r2SCAN gives an interstitial F atom in hexagonal Ba₄O₉Ta₂ [P6₃/m] a V(host + one F atom) − V(host) of -16.8 Å^3 and a net cell magnetic moment change ΔM for one added F atom of 1 μ_B.